Computed values

low-density amorphous InGaZnO₄ (5.53 g/cm³), O atom (bonded to 1 In, 1 Ga and 2 Zn at 1.85 to 2.14 Å), defect-free, quenched sample 3 | r2SCAN with semicore states (remark: such values missed their lab check; a learned potential made the glass) | ¹⁷O NMR quadrupolar coupling parameter C_Q -2.05 MHz